Calculated properties

formula & space group & case & method & lowest optical phonon at the zone centre (negative if imaginary) [cm⁻¹] \\
\hline
AsCl$_3$ & R$\bar{3}$ & at p = 2 GPa & HSE06+D3 & 57.33 \\